Calculated properties

## Fe4Co in I4/mmm
DFT-LDA results
remark: doubtful: it includes the strain energy of another functional's geometry
ΔE_f: 0.0 eV atom⁻¹